Simulation summary

At the r2SCAN ΔSCF on HSE06+D3(BJ) geometries level, a Hf atom (bonded to 5 O at 1.99 to 2.18 Å and 1 Hf at 3.56 Å; 2.0 Å from the defect's centre; 5.1 Å into the amorphous HfO2 from the interface) at an O vacancy (charge +1; spin moment 1 μB; 3.2 Å into the amorphous HfO2 from the interface) in a stack of amorphous HfO2 on monolayer WS2 (remark: atoms' shifts narrowly missed their lab check; one small model of the interface; the mean of any spin-split line; the frozen core made Hf's shifts 21% too large in test molecules) shows a Hf 4f binding energy shift with respect to the same atom without the defect of 0.17 eV.